First-principles data

BiCuW2O8 (P-1) | r2SCAN | m_h* (16° from b): 2.7 m₀ | hole eff. mass (16° from bc-plane normal): 4.4 m₀ | hole effective mass at 8° from the c* axis: 25 m₀
Cs3KCd2Pb2 (Pm, #6) | r2SCAN | effective mass of holes in a direction inclined at 10° to [10−1]: 1.4 m₀ | m_h* (∥ b): 2.5 m₀ | effective mass of holes in a direction inclined at 14° to [101]: 4.1 m₀
SrCaMgAs2 (Cmc21, #36) | r2SCAN+rVV10 | m*_h,∥c: 0.20 m₀ | m_h* (∥ b): 0.99 m₀ | m_h* along a: 1.3 m₀
K2Cm2Ti3O10 (I4/mmm, #139) | r2SCAN | valence-band hole effective mass within the ab plane: 3.4 m₀